Relaxed structures from a DFT study of interstitial H near the interface of amorphous Al2O3 on amorphous Si3N4

They can include metastable forms and reference structures, such as a clean host or a free molecule. Learned potentials proposed many of the starting structures, and made any amorphous part.

A periodic cell (Al52HN72O78Si54, charge +1), relaxed in r2SCAN:
257
Lattice="11 0 0 0 11 0 0 0 22.616" pbc="T T T"
Al 9.291 5.314 0.106
Si 0.954 6.249 0.116
Si 5.83 1.137 0.225
N 6.633 2.668 0.227
O 0.085 4.788 0.2
N 4.498 4.818 0.278
N 10.723 1.91 0.411
N 0.125 10.213 0.432
O 10.949 7.474 0.454
Si 5.997 4.2 0.737
Si 10.116 8.886 0.709
Al 2.015 9.894 0.736
N 2.252 3.232 0.784
Al 8.729 2.317 0.97
O 8.593 0.519 1.091
Si 3.166 1.746 1.067
N 2.204 6.038 1.188
N 1.969 0.609 1.306
Si 3.139 4.605 1.3
Si 3.324 7.322 1.41
N 6.883 9.119 1.383
Si 0.305 0.64 1.515
N 8.816 5.984 1.711
N 6.055 0.566 1.805
N 2.487 8.679 2.008
Si 7.478 10.681 1.988
N 6.418 4.66 2.322
N 9.509 8.957 2.262
N 4.695 6.982 2.386
N 4.035 1.883 2.539
Si 5.862 8.325 2.536
Si 8.678 7.454 2.642
N 8.813 3.131 2.679
Si 8.119 4.708 2.685
N 3.656 4.484 2.983
N 10.925 0.299 3.143
Si 4.872 0.39 3.052
N 4.832 9.562 3.141
Si 5.088 5.442 3.172
N 7.103 7.443 3.336
Si 3.184 9.275 3.466
Si 9.696 10.11 3.592
N 8.085 10.76 3.629
Si 3.364 2.931 3.725
N 2.857 10.946 3.891
N 1.68 2.497 3.97
Si 1.332 0.829 4.064
N 0.364 4.917 4.121
N 9.506 7.2 4.062
Si 8.86 3.082 4.443
N 5.608 0.719 4.544
N 8.414 4.95 4.456
Si 10.156 5.806 4.706
Si 7.224 6.414 4.721
N 5.684 5.626 4.787
Si 7.212 0.424 4.97
Si 0.708 3.56 4.981
N 2.732 8.785 5.111
N 10.04 9.492 5.164
N 7.679 2.176 5.29
N 4.022 2.789 5.348
N 10.237 2.777 5.491
Si 9.335 7.961 5.603
Si 2.728 10.485 5.597
N 1.171 0.231 5.686
Si 4.898 1.39 5.902
N 7.627 7.464 5.995
N 10.245 6.66 6.232
N 7.201 10.303 6.34
Si 5.189 5.522 6.42
Si 10.88 10.409 6.36
N 1.491 3.716 6.52
Si 2.936 7.819 6.479
N 3.822 0.274 6.619
Si 3.163 3.437 6.697
N 4.625 7.237 6.703
Si 7.183 2.906 6.803
N 9.738 0.497 7.046
N 3.776 4.953 7.057
Si 7.177 8.661 7.084
N 6.051 1.645 7.188
Si 10.039 2.158 7.174
N 6.281 4.382 7.255
N 1.833 6.724 7.251
Si 8.36 10.689 7.545
Si 0.155 6.489 7.595
N 0.443 9.413 7.628
N 8.78 8.991 7.676
N 8.628 2.886 7.815
N 3.183 8.975 7.83
N 3.494 2.518 8.126
Si 0.875 3.909 8.15
Si 3.528 0.825 8.219
Si 4.554 7.992 8.227
Si 2.926 5.827 8.258
N 0.254 2.362 8.48
N 10.693 5.054 8.495
N 6.176 8.428 8.558
Si 10.154 8.854 8.628
Si 1.825 9.64 8.632
N 2.049 0.308 8.822
Si 6.269 1.123 8.83
Si 6.045 4.073 9.035
N 10.651 7.355 8.987
N 7.621 0.055 9.055
N 2.148 4.583 9.085
N 4.772 0.482 9.376
N 3.823 6.881 9.389
Si 8.303 3.256 9.475
N 6.713 2.561 9.579
Si 3.27 3.417 9.6
N 7.515 4.83 9.573
Si 1.188 1.521 9.687
N 4.672 4.305 10.004
Si 10.596 6.022 9.97
N 9.923 9.794 9.981
Si 6.194 8.447 10.293
N 1.61 9.139 10.268
Si 8.393 10.339 10.441
N 2.346 2.431 10.635
Al 3.072 8.116 10.697
N 9.361 3.078 10.818
O 6.298 6.756 10.847
Si 7.664 5.748 10.902
N 4.706 9.11 10.865
Si 4.594 10.856 10.945
N 0.285 0.828 10.994
Al 4.57 5.805 11.042
O 9.239 6.133 10.97
Si 0.309 10.036 10.964
O 0.75 5.94 11.071
N 7.48 9.056 11.197
Si 9.853 1.611 11.574
N 8.673 0.432 11.695
O 3.272 0.093 11.969
O 3.44 6.911 11.953
N 5.686 0.46 12.119
Al 2.647 1.757 12.319
Al 9.245 4.059 12.392
O 7.652 4.981 12.44
O 0.009 9.559 12.438
O 4.971 5.16 12.785
Al 0.961 5.825 12.771
Al 7.352 0.328 12.895
Al 7.288 8.486 12.973
O 3.982 2.777 13.072
O 9.836 2.361 13.193
O 10.566 4.754 13.267
Al 5.355 1.787 13.421
O 1.988 4.455 13.35
Al 4.694 10.277 13.38
Al 4.295 7.296 13.475
O 6.152 7.26 13.476
O 1.429 1.723 13.721
O 1.185 7.208 13.725
Al 9.925 9.761 13.698
Al 6.48 5.504 13.796
O 8.872 8.297 13.794
O 7.088 1.808 13.928
Al 0.614 3.383 13.903
Al 3.684 4.41 13.918
O 6.615 9.874 13.897
O 3.919 8.892 13.962
O 8.743 10.938 14.274
O 4.49 0.623 14.49
Al 8.799 1.74 14.838
O 3.831 6.175 14.759
O 0.258 9.901 14.896
Al 0.886 8.245 14.998
Al 0.989 0.567 15.059
O 5.948 4.292 15.143
O 7.867 5.979 15.066
Al 8.816 7.436 15.372
O 8.753 3.443 15.512
O 3.393 3.671 15.644
Al 7.466 10.275 15.557
O 10.502 1.312 15.735
O 0.555 3.614 15.686
O 10.531 7.407 15.935
O 2.331 0.153 16.113
Al 4.256 0.279 16.2
Al 7.453 4.575 16.152
Al 3.124 6.799 16.205
O 2.174 8.293 16.21
O 8.108 8.773 16.335
O 8.169 0.892 16.451
Al 4.947 3.469 16.498
O 6.035 10.71 16.46
O 1.806 5.69 16.587
Al 10.082 3.555 16.656
Al 1.991 3.935 16.675
O 4.867 1.774 16.921
Al 0.236 6.318 17.125
Al 6.615 1.331 17.303
O 6.801 3.218 17.348
O 9.82 5.215 17.344
Al 2.327 9.74 17.262
Al 9.895 0.822 17.366
O 6.856 5.698 17.549
O 4.185 6.846 17.603
O 3.979 10.117 17.584
O 9.602 2.515 18.011
O 9.578 10.181 18.049
O 4.532 4.195 18.083
Al 5.872 6.993 18.184
Al 8.203 8.974 18.215
O 1.471 3.453 18.313
O 6.37 8.628 18.294
O 0.48 0.813 18.35
O 1.354 9.288 18.617
Al 5.421 10.121 18.613
Al 6.303 4.363 18.745
O 0.806 6.456 18.773
O 6.705 0.412 18.852
O 8.929 7.426 18.889
Al 9.197 5.698 19.067
Al 3.694 6.19 19.227
Al 10.979 10.296 19.281
Al 1.466 1.91 19.405
Al 9.229 3.152 19.592
Al 4.025 3.363 19.645
O 7.932 4.486 19.567
O 3.251 1.795 19.678
O 10.331 4.534 19.798
O 5.407 6.129 19.772
Al 1.298 7.833 19.822
Al 1.111 4.806 19.863
O 2.95 4.793 19.971
O 3.112 7.69 19.953
O 8.007 9.464 20.058
O 5.707 3.414 20.168
O 4.528 10.164 20.151
Al 7.879 0.309 20.31
O 9.784 0.264 20.445
O 8.108 2.106 20.406
O 10.861 8.755 20.394
Al 9.202 8.216 20.589
O 1.393 0.527 20.695
Al 3.327 0.343 20.948
O 1.004 3.15 20.907
O 1.149 6.324 21.127
Al 4.107 8.69 21.142
Al 7.211 3.466 21.241
O 8.96 6.401 21.221
H 7.988 6.25 21.288
O 5.928 8.055 21.444
Al 10.926 0.504 21.701
O 6.733 0.051 21.791
Al 5.296 6.295 21.842
O 2.866 9.748 21.857
O 6.773 5.202 22.112
Al 7.031 9.232 22.189
O 8.824 3.698 22.291
O 8.855 8.786 22.264
N 4.182 1.22 22.388
O 3.911 7.44 22.471
Si 0.779 3.219 22.561

A periodic cell (Al52HN72O78Si54, charge +1), relaxed in r2SCAN:
257
Lattice="11 0 0 0 11 0 0 0 22.616" pbc="T T T"
Si 0.899 6.202 0.146
Si 5.828 1.126 0.224
N 6.586 2.67 0.184
O 0.123 4.746 0.193
N 4.516 4.812 0.313
N 10.752 1.927 0.388
N 0.118 10.233 0.429
O 0.041 7.527 0.508
Si 10.15 8.881 0.731
Al 1.999 9.876 0.721
N 2.282 3.214 0.816
Si 5.996 4.159 0.781
Al 8.834 2.358 0.953
O 8.615 0.557 1.08
Si 3.172 1.731 1.081
N 2.197 6.023 1.207
N 1.979 0.591 1.308
Si 3.134 4.601 1.325
Si 3.291 7.315 1.427
N 6.883 9.132 1.351
Si 0.315 0.65 1.505
N 8.785 6.023 1.666
N 6.084 0.582 1.808
N 2.481 8.686 2.017
Si 7.508 10.695 1.968
N 9.504 8.986 2.268
N 6.436 4.633 2.352
N 4.71 6.98 2.356
N 4.05 1.874 2.55
Si 5.864 8.341 2.514
Si 8.668 7.475 2.622
N 8.848 3.147 2.673
Si 8.156 4.726 2.666
Si 4.903 0.395 3.046
N 3.674 4.483 3.003
N 10.928 0.319 3.14
N 4.831 9.575 3.123
Si 5.104 5.443 3.175
N 7.1 7.474 3.339
Si 3.184 9.294 3.46
Si 9.702 10.129 3.59
N 8.093 10.774 3.624
Si 3.377 2.926 3.732
N 2.848 10.952 3.899
N 1.691 2.502 3.978
N 9.513 7.201 4.036
Si 1.332 0.837 4.064
N 0.385 4.924 4.129
Si 8.868 3.091 4.435
N 8.433 4.964 4.443
N 5.617 0.709 4.552
Si 10.166 5.81 4.691
Si 7.234 6.431 4.71
N 5.698 5.639 4.788
Si 7.224 0.429 4.968
Si 0.717 3.564 4.984
N 2.741 8.791 5.11
N 10.042 9.502 5.163
N 7.684 2.185 5.285
N 4.033 2.78 5.357
N 10.242 2.785 5.495
Si 9.35 7.962 5.571
Si 2.723 10.49 5.596
N 1.169 0.242 5.692
Si 4.903 1.38 5.906
N 7.647 7.475 5.989
N 10.258 6.672 6.215
N 7.214 10.313 6.35
Si 5.197 5.519 6.416
Si 10.881 10.415 6.361
N 1.497 3.711 6.528
Si 2.943 7.819 6.472
N 3.823 0.269 6.624
Si 3.17 3.43 6.699
N 4.63 7.234 6.699
Si 7.186 2.901 6.8
N 9.743 0.5 7.057
N 3.785 4.947 7.056
Si 7.194 8.667 7.08
N 6.057 1.639 7.194
Si 10.043 2.16 7.174
N 1.842 6.72 7.242
N 6.285 4.377 7.251
Si 0.162 6.49 7.58
N 0.447 9.417 7.627
Si 8.365 10.696 7.564
N 8.775 9.001 7.703
N 8.627 2.875 7.819
N 3.188 8.969 7.832
N 3.497 2.513 8.131
Si 3.529 0.821 8.221
Si 0.877 3.909 8.154
Si 2.931 5.822 8.249
Si 4.562 7.989 8.219
N 0.253 2.364 8.493
N 10.693 5.057 8.488
N 6.181 8.428 8.557
Si 10.161 8.854 8.625
Si 1.829 9.638 8.626
N 2.051 0.305 8.827
Si 6.269 1.118 8.838
Si 6.046 4.066 9.028
N 10.673 7.359 8.974
N 7.632 0.063 9.085
N 2.151 4.584 9.09
N 4.772 0.472 9.381
N 3.833 6.874 9.382
Si 8.297 3.236 9.477
N 6.704 2.555 9.586
Si 3.27 3.412 9.601
N 7.523 4.816 9.563
Si 1.187 1.514 9.691
N 4.674 4.298 9.999
Si 10.592 6.032 9.961
N 9.93 9.778 9.991
Si 6.193 8.438 10.29
N 1.62 9.133 10.262
Si 8.401 10.313 10.457
N 2.348 2.423 10.638
Al 3.076 8.109 10.676
N 9.338 3.03 10.832
O 6.298 6.747 10.845
Si 7.671 5.744 10.882
O 9.226 6.175 10.943
N 4.707 9.102 10.873
Si 4.596 10.848 10.949
N 0.292 0.809 11.005
Al 4.563 5.801 11.02
Si 0.319 10.012 10.968
O 0.734 5.946 11.075
N 7.473 9.041 11.208
Si 9.857 1.576 11.591
N 8.71 0.356 11.762
O 3.425 6.904 11.936
O 3.276 0.079 11.996
N 5.678 0.463 12.128
Al 2.642 1.755 12.322
Al 9.222 4 12.411
O 7.652 4.955 12.408
O 0.024 9.505 12.435
O 4.963 5.156 12.765
Al 0.935 5.816 12.773
Al 7.333 0.311 12.911
Al 7.269 8.478 12.981
O 3.975 2.774 13.082
O 9.829 2.324 13.204
O 1.975 4.448 13.338
O 10.547 4.726 13.252
Al 5.351 1.79 13.435
Al 4.291 7.283 13.443
Al 4.643 10.289 13.385
O 6.148 7.24 13.5
O 1.423 1.723 13.723
Al 9.902 9.786 13.656
Al 6.484 5.466 13.754
O 1.135 7.166 13.782
O 8.854 8.315 13.821
O 7.087 1.797 13.932
Al 0.611 3.38 13.905
Al 3.67 4.413 13.907
O 6.577 9.861 13.906
O 3.927 8.87 13.972
O 8.703 10.893 14.341
O 4.486 0.631 14.514
O 3.785 6.17 14.711
Al 8.787 1.714 14.864
O 0.232 9.925 14.872
O 7.898 5.922 14.978
Al 0.838 8.266 15.005
Al 0.972 0.578 15.063
O 5.963 4.294 15.119
Al 8.809 7.368 15.342
O 8.765 3.42 15.498
Al 7.383 10.245 15.568
O 10.483 1.307 15.737
O 0.57 3.639 15.68
O 3.406 3.718 15.659
O 10.482 7.463 15.976
O 2.317 0.183 16.117
Al 7.495 4.566 16.128
Al 3.104 6.855 16.139
Al 4.228 0.344 16.236
O 2.156 8.343 16.182
O 7.687 8.473 16.317
O 8.129 0.881 16.468
Al 4.973 3.55 16.512
O 5.99 10.713 16.498
Al 10.092 3.578 16.656
Al 1.993 3.98 16.679
O 1.826 5.758 16.694
O 4.875 1.843 16.949
Al 0.175 6.34 17.179
Al 6.172 7.392 17.217
Al 6.614 1.375 17.349
O 9.816 5.207 17.33
Al 2.308 9.766 17.268
Al 9.877 0.82 17.373
O 6.8 3.292 17.363
O 6.872 5.8 17.412
O 4.398 7.005 17.354
O 3.946 10.183 17.625
O 9.585 2.506 17.976
O 9.499 10.156 18.022
O 4.576 4.411 18.063
O 1.539 3.413 18.282
O 0.459 0.788 18.351
O 6.342 8.648 18.407
Al 8.161 8.99 18.415
O 1.34 9.268 18.603
Al 6.363 4.553 18.731
Al 5.387 10.153 18.656
O 0.653 6.478 18.849
O 6.709 0.409 18.875
O 8.951 7.476 18.873
Al 3.902 6.213 19.009
Al 10.97 10.271 19.278
Al 1.494 1.927 19.397
Al 9.322 5.798 19.367
Al 9.21 3.19 19.529
Al 4.031 3.425 19.614
O 7.97 4.553 19.558
O 3.296 1.824 19.671
O 10.408 4.439 19.781
O 3.192 7.662 19.814
Al 1.165 4.847 19.936
O 3.011 4.903 19.864
O 5.512 6.119 19.888
H 5.992 6.979 19.938
Al 1.33 7.815 19.853
O 5.722 3.509 20.111
O 7.998 9.457 20.189
O 4.523 10.172 20.19
Al 7.889 0.336 20.345
O 9.782 0.268 20.431
O 8.102 2.125 20.354
O 10.895 8.791 20.418
O 1.407 0.555 20.684
Al 9.266 8.159 20.661
O 1.147 3.178 20.916
Al 3.314 0.348 20.958
O 9.172 6.428 21.104
Al 4.071 8.663 21.112
Al 7.197 3.438 21.212
O 1.223 6.348 21.163
O 5.913 8.03 21.435
Al 10.935 0.513 21.688
O 6.741 0.064 21.794
O 2.8 9.703 21.808
Al 5.282 6.312 22.025
Al 7.067 9.224 22.142
O 6.833 5.261 22.239
O 8.785 3.727 22.271
O 8.879 8.74 22.314
N 4.178 1.176 22.406
Al 8.742 5.474 22.532
O 3.886 7.452 22.48
Si 0.816 3.258 22.561

A periodic cell (Al52HN72O78Si54, charge -1), relaxed in r2SCAN:
257
Lattice="11 0 0 0 11 0 0 0 22.616" pbc="T T T"
Si 0.86 6.193 0.138
O 3.903 7.591 0.091
Si 5.84 1.15 0.208
N 6.574 2.698 0.178
O 0.106 4.73 0.2
N 10.751 1.939 0.392
N 4.514 4.919 0.382
N 0.111 10.244 0.425
O 0 7.525 0.472
Si 10.133 8.892 0.704
N 2.298 3.229 0.777
Si 5.977 4.19 0.772
Al 1.984 9.889 0.757
Al 8.836 2.394 0.933
O 8.642 0.601 1.089
Si 3.172 1.739 1.065
H 6.228 7.119 1.109
N 2.136 6.024 1.223
N 1.967 0.614 1.318
Si 3.12 4.628 1.334
N 6.965 9.215 1.386
Si 0.301 0.66 1.501
Si 3.176 7.329 1.571
N 8.762 6.034 1.656
N 6.111 0.645 1.804
Si 7.526 10.755 1.975
N 2.326 8.699 2.098
N 9.529 8.976 2.263
N 6.39 4.67 2.365
Si 5.833 8.264 2.369
N 4.038 1.859 2.542
N 4.478 7.008 2.649
Si 8.621 7.501 2.601
N 8.817 3.17 2.661
Si 8.113 4.748 2.658
Si 4.91 0.381 3.001
N 3.624 4.454 3.026
N 4.795 9.581 2.968
N 10.927 0.317 3.137
Si 5.027 5.447 3.229
N 7.053 7.483 3.324
Si 3.183 9.287 3.455
Si 9.712 10.123 3.576
N 8.12 10.805 3.626
Si 3.359 2.901 3.723
N 2.848 10.951 3.909
N 1.672 2.494 3.97
N 9.447 7.203 4.033
Si 1.332 0.826 4.053
N 0.361 4.932 4.12
Si 8.845 3.107 4.419
N 8.42 4.965 4.441
N 5.606 0.665 4.536
Si 10.132 5.814 4.671
Si 7.213 6.444 4.689
N 5.706 5.604 4.817
Si 7.221 0.427 4.953
Si 0.703 3.567 4.964
N 2.772 8.804 5.124
N 10.046 9.494 5.154
N 7.664 2.194 5.275
N 4.025 2.758 5.348
N 10.224 2.794 5.482
Si 9.328 7.967 5.568
Si 2.722 10.497 5.592
N 1.166 0.248 5.691
Si 4.901 1.36 5.888
N 7.627 7.47 5.987
N 10.253 6.68 6.197
N 7.211 10.305 6.331
Si 10.881 10.414 6.349
Si 5.204 5.517 6.431
N 1.495 3.715 6.505
Si 2.959 7.827 6.474
N 3.822 0.264 6.628
Si 3.169 3.426 6.684
N 4.635 7.23 6.718
Si 7.175 2.901 6.796
N 9.738 0.5 7.038
N 3.782 4.943 7.047
Si 7.183 8.663 7.074
N 6.05 1.634 7.182
Si 10.035 2.164 7.155
N 1.846 6.726 7.226
N 6.278 4.369 7.272
Si 8.363 10.688 7.536
Si 0.164 6.496 7.557
N 0.449 9.425 7.621
N 8.78 8.994 7.678
N 8.622 2.875 7.812
N 3.191 8.967 7.845
N 3.49 2.518 8.125
Si 0.874 3.915 8.128
Si 3.532 0.826 8.218
Si 2.93 5.827 8.238
Si 4.561 7.989 8.238
N 0.252 2.369 8.466
N 10.689 5.062 8.461
N 6.185 8.425 8.555
Si 10.162 8.854 8.612
Si 1.83 9.642 8.627
N 2.053 0.311 8.821
Si 6.269 1.113 8.823
N 7.62 0.046 9.044
Si 6.043 4.057 9.041
N 10.685 7.361 8.957
N 2.143 4.59 9.07
N 4.775 0.478 9.374
N 3.824 6.869 9.388
Si 8.301 3.244 9.472
N 6.712 2.546 9.583
Si 3.26 3.422 9.591
N 7.515 4.814 9.571
Si 1.186 1.527 9.673
Si 10.59 6.031 9.941
N 4.668 4.297 10.005
N 9.924 9.781 9.973
Si 6.2 8.441 10.288
N 1.611 9.138 10.263
Si 8.394 10.329 10.427
N 2.332 2.446 10.627
Al 3.074 8.115 10.692
N 9.364 3.077 10.813
O 6.302 6.748 10.833
N 4.709 9.101 10.845
Si 7.676 5.748 10.885
O 9.222 6.208 10.912
Si 4.592 10.847 10.944
N 0.279 0.826 10.968
Al 4.568 5.805 11.031
Si 0.31 10.038 10.951
O 0.727 5.923 11.057
N 7.487 9.047 11.191
Si 9.853 1.601 11.556
N 8.662 0.438 11.661
O 3.26 0.105 11.921
O 3.435 6.907 11.945
N 5.689 0.441 12.116
Al 2.666 1.76 12.303
Al 9.241 4.002 12.424
O 7.676 4.97 12.412
O 0.004 9.58 12.425
O 4.977 5.181 12.775
Al 0.957 5.812 12.757
Al 7.367 0.318 12.882
O 4.005 2.781 13.046
Al 7.32 8.467 12.968
O 9.836 2.326 13.174
O 2.008 4.456 13.333
O 10.581 4.717 13.253
Al 5.364 1.778 13.42
Al 4.763 10.253 13.401
Al 4.312 7.269 13.466
O 6.173 7.25 13.463
O 1.451 1.71 13.701
O 1.153 7.207 13.699
Al 9.95 9.732 13.715
Al 6.512 5.493 13.781
O 8.898 8.274 13.786
O 7.102 1.792 13.91
Al 0.655 3.373 13.908
Al 3.705 4.411 13.919
O 3.944 8.875 13.922
O 6.635 9.856 13.878
O 8.758 10.918 14.245
O 4.478 0.616 14.466
Al 8.83 1.713 14.84
O 3.826 6.174 14.76
O 0.29 9.876 14.884
Al 1.021 0.543 15.049
O 7.917 5.95 14.994
Al 0.893 8.212 15.012
O 5.977 4.267 15.083
Al 8.838 7.407 15.379
O 8.789 3.421 15.471
O 3.415 3.676 15.619
Al 7.495 10.273 15.551
O 10.524 1.261 15.701
O 0.591 3.563 15.68
O 10.545 7.405 15.946
O 2.36 0.133 16.105
Al 7.493 4.562 16.125
Al 4.28 0.279 16.193
Al 3.103 6.782 16.217
O 2.201 8.302 16.185
O 8.128 8.768 16.305
O 8.193 0.879 16.437
O 6.051 10.742 16.378
Al 4.985 3.474 16.482
Al 10.103 3.583 16.644
O 1.766 5.691 16.567
Al 2.021 3.942 16.677
O 4.876 1.779 16.897
Al 0.191 6.306 17.181
Al 6.625 1.337 17.286
O 6.807 3.232 17.32
O 9.82 5.197 17.311
Al 2.369 9.724 17.269
Al 9.936 0.815 17.356
O 6.849 5.715 17.385
O 4.158 6.903 17.593
O 4.022 10.125 17.584
O 9.62 2.5 17.963
O 4.514 4.193 18.027
Al 5.896 7.02 18.035
O 9.606 10.182 18.037
O 6.392 8.656 18.239
Al 8.234 8.969 18.208
O 0.512 0.806 18.338
O 1.523 3.433 18.296
O 1.413 9.278 18.633
Al 6.281 4.5 18.739
Al 5.423 10.104 18.672
O 6.702 0.402 18.828
O 0.835 6.461 18.796
O 8.993 7.453 18.802
Al 3.817 6.218 19.286
Al 0.018 10.289 19.281
Al 1.486 1.926 19.405
Al 9.199 5.787 19.381
Al 9.205 3.181 19.514
O 7.927 4.503 19.549
O 5.564 6.106 19.535
Al 4.026 3.374 19.593
O 3.272 1.789 19.676
O 10.367 4.488 19.756
Al 1.141 4.831 19.898
O 2.993 4.819 19.949
Al 1.329 7.813 19.875
O 3.159 7.668 20.04
O 5.699 3.447 20.126
O 8.013 9.461 20.055
O 4.509 10.161 20.18
Al 7.9 0.314 20.286
O 8.105 2.112 20.347
O 9.792 0.274 20.426
O 10.886 8.778 20.389
Al 9.224 8.193 20.59
O 1.391 0.535 20.684
O 1.075 3.155 20.895
Al 3.313 0.341 20.954
O 9.086 6.462 21.084
Al 7.181 3.449 21.193
O 1.163 6.317 21.154
Al 4.097 8.69 21.225
O 5.871 8.126 21.459
Al 10.925 0.524 21.689
O 6.757 0.082 21.772
O 2.82 9.758 21.866
O 8.791 3.737 22.249
O 6.827 5.23 22.206
Al 7.06 9.261 22.178
O 8.873 8.796 22.26
N 4.185 1.183 22.4
Al 5.429 6.567 22.447
Si 0.81 3.26 22.549
Al 8.678 5.489 22.514
